DFT results

| crystal | symmetry | theory | remark | result |
|---|---|---|---|---|
| AuPO4 | I-4, #82 | DFT-PBEsol | doubtful: two programs disagree under PBEsol | direction-averaged hole mass mh (harmonic mean) 3.217 m_0 |
| LiGeNO | Pmmn, #59 | SCAN+rVV10 | doubtful: the cell isn't fully relaxed | direction-averaged hole mass mh (harmonic mean) 0.755 m_0 |
| BaSrCa2Bi2O | I4mm | MS2 | - | direction-averaged hole mass mh (harmonic mean) 0.184 m_0 |
| Sc2CdO4 | P-42m, #111 | MS2 | - | direction-averaged hole mass mh (harmonic mean) 1.894 m_0 |
| Pb2MgSSe2 | Cmc2_1, #36 | SCAN | doubtful | direction-averaged hole mass mh (harmonic mean) 0.307 m_0 |
| TiSi2C3 | P3m1, #156 | TASK | - | direction-averaged hole mass mh (harmonic mean) 0.811 m_0 |
| HgCs2Se | Fm-3m, #225 | DFT (r2SCAN) | doubtful | direction-averaged hole mass mh (harmonic mean) 1.073 m_0 |
| La2CrMoO8 | C2 | hybrid DFT (HSE06) | doubtful | direction-averaged hole mass mh (harmonic mean) 4.380 m_0; max. atomic spin moment ms 1.666 μB |
| Al4Sr6AsP7 | P1, #1 | DFT (r2SCAN) | - | direction-averaged hole mass mh (harmonic mean) 0.407 m_0; maximum phonon frequency at Γ (simulation cell) 407.6 cm^-1; mixing energy relative to Sr3Al2P4 and Sr3Al2As4 in the C2/c structure -3.099 meV per atom |
| NaRbTeBr6 | P312, #149 | DFT-PBEsol | doubtful | direction-averaged hole mass mh (harmonic mean) 5.337 m_0 |
| AuAg2Cs3Cl6 | C2/m, #12 | DFT-PBEsol | doubtful | direction-averaged hole mass mh (harmonic mean) 3.003 m_0 |
| In2S2Te | I4_1md, #109 | DFT-PBEsol | doubtful | direction-averaged hole mass mh (harmonic mean) 2.186 m_0 |